r2SCAN+rVV10 predicts that NbPtTe5 in Cmcm has an interband imaginary permittivity ε″ at 0.5 eV of 31, an interband imaginary permittivity ε″ at 0.75 eV of 26, an interband imaginary permittivity ε″ at 1 eV of 23, an interband imaginary permittivity ε″ at 1.25 eV of 23, an interband imaginary permittivity ε″ at 1.5 eV of 14 and an interband imaginary permittivity ε″ at 2 eV of 13.
r2SCAN meta-GGA gives La3ScAl8 in R3m an interband imaginary permittivity ε″ at 3 eV of 17 and an interband imaginary permittivity ε″ at 5 eV of 7.7.
r2SCAN meta-GGA predicts that NiGa3 in Pnma has an interband imaginary permittivity ε″ at 3 eV of 21 and an interband imaginary permittivity ε″ at 5 eV of 9.0.
r2SCAN meta-GGA gives FeAu3 in P4/mmm an interband imaginary permittivity ε″ at 0.5 eV of 98, an interband imaginary permittivity ε″ at 0.75 eV of 58, an interband imaginary permittivity ε″ at 1 eV of 50, an interband imaginary permittivity ε″ at 1.25 eV of 31, an interband imaginary permittivity ε″ at 1.5 eV of 24 and an interband imaginary permittivity ε″ at 2 eV of 15.
r2SCAN meta-GGA gives CaTa2Ir2 in I4/mmm an interband imaginary permittivity ε″ at 0.5 eV of 28, an interband imaginary permittivity ε″ at 0.75 eV of 37, an interband imaginary permittivity ε″ at 1 eV of 37, an interband imaginary permittivity ε″ at 1.25 eV of 20, an interband imaginary permittivity ε″ at 1.5 eV of 14 and an interband imaginary permittivity ε″ at 2 eV of 13.
r2SCAN meta-GGA predicts that SrCa2RhIn in P4/mmm has an interband imaginary permittivity ε″ at 0.5 eV of 41, an interband imaginary permittivity ε″ at 0.75 eV of 20, an interband imaginary permittivity ε″ at 1 eV of 15, an interband imaginary permittivity ε″ at 1.25 eV of 13, an interband imaginary permittivity ε″ at 1.5 eV of 12 and an interband imaginary permittivity ε″ at 2 eV of 10.
r2SCAN meta-GGA gives TaRhSi in P21/m an interband imaginary permittivity ε″ at 0.5 eV of 39, an interband imaginary permittivity ε″ at 0.75 eV of 26, an interband imaginary permittivity ε″ at 1 eV of 25, an interband imaginary permittivity ε″ at 1.25 eV of 25, an interband imaginary permittivity ε″ at 1.5 eV of 25 and an interband imaginary permittivity ε″ at 2 eV of 29.
r2SCAN+rVV10 gives CaLaCu in I4mm an interband imaginary permittivity ε″ at 3 eV of 6.6 and an interband imaginary permittivity ε″ at 5 eV of 5.6.
r2SCAN meta-GGA predicts that Zr2RuPt5 in Pbam has an interband imaginary permittivity ε″ at 0.5 eV of 40, an interband imaginary permittivity ε″ at 0.75 eV of 36, an interband imaginary permittivity ε″ at 1 eV of 26, an interband imaginary permittivity ε″ at 1.25 eV of 19, an interband imaginary permittivity ε″ at 1.5 eV of 23 and an interband imaginary permittivity ε″ at 2 eV of 26.
r2SCAN meta-GGA predicts that Pt2AuZn in P4/mmm has an interband imaginary permittivity ε″ at 3 eV of 11 and an interband imaginary permittivity ε″ at 5 eV of 5.5.
r2SCAN meta-GGA gives CeIr2Si in I41/amd an interband imaginary permittivity ε″ at 3 eV of 17 and an interband imaginary permittivity ε″ at 5 eV of 8.1.
r2SCAN meta-GGA predicts that AuZn in I41/amd has an interband imaginary permittivity ε″ at 3 eV of 11 and an interband imaginary permittivity ε″ at 5 eV of 3.7.